Calculations on BaPb3S4O12 in Pm with PBEsol (remark: doubtful) yield a mean electron effective mass of 1.06 m_e.